First-principles data

Calculations on the (100) surface of VW (space group P4/nmm) (9.2 Å film) with r²SCAN+SOC (remark: doubtful: it includes the strain energy of another functional's geometry) yield a surface energy γ of 3.66 J/m^2.